| Compound | Symmetry | Case | Method | Average Poisson strain [%] |
|---|---|---|---|---|
| trigonal WMoSe3Te | P3m1, no. 156 | -2.4% uniaxial strain along [0001] | PBE+D3(BJ) | 0.194 |